First-principles data

## MgZnPbSnS4 (P2/m), -1.2% uniaxial strain along [010]
CHGNet 0.3.0 (machine-learned potential) results
E(ε) − E(0): 0.401 meV/atom
σ (uniaxial, tension positive): -0.462 GPa

## SrMgS2O8 (R-3)
HISS results
elastic constant C33: 73.83 GPa
elastic constant C44: 39.81 GPa
isotropic Poisson ratio (VRH): 0.232
isotropic aggregate V_P: 5.537 km/s
transverse acoustic velocity v_T in polycrystalline form: 3.269 km/s
θ_D from elastic constants: 474.0 K